Computed values

* TiW [Pm-3m]: r²SCAN+SOC DOS within ~0.4 eV of EF 1.466 states/eV per atom
* 3R-NbS2 [R3m]: HSE06+D3(BJ) DOS within ~0.4 eV of EF 0.597 states/eV per atom, shear modulus (VRH average) 39.50 GPa, E_Hill 98.22 GPa, single-crystal elastic constant C11 211.0 GPa, single-crystal elastic constant C12 71.42 GPa, single-crystal elastic constant C13 8.94 GPa